Computed values

| Formula | System | Theory | Remark | Result |
|---|---|---|---|---|
| amorphous In-Ga-Zn-O (In:Ga:Zn = 3:1:2) | H atom (of a hydroxyl; nearest O at 0.978 and 1.82 Å; its O has Zn at 2.00 Å (which has 4 O), In at 2.10 Å (5 O), Zn at 2.47 Å (4 O)) at interstitial H (charge -1; as a hydroxyl; nearest metals In at 2.4 Å, In at 2.5 Å, Ga at 2.6 Å, Zn at 2.7 Å and Zn at 2.8 Å) | HSE06 on r2SCAN geometries | such values missed their lab check, which had only other elements; a learned potential made the glass; metals trap two of the electrons, and in HSE06 such forms are almost never as stable as charge +1 | quadrupole coupling C_Q of ²H 0.249 MHz; field-gradient asymmetry η 0.14 |
| calcium-doped tetragonal HfO2 (space group P42/nmc) with Ca on 6.25% of its cation sites and compensating vacancies on 3.12% of its O sites | clamped to the polar phase's (111) plane at +2% biaxial strain, in its own lowest orientation, one quasi-random Hf30Ca2O62 cell | r2SCAN+rVV10 | the tetragonal cell is distorted, and is tetragonal only on average | density 9.909 g/cm³; effective polar phonon frequency 205 cm-1 |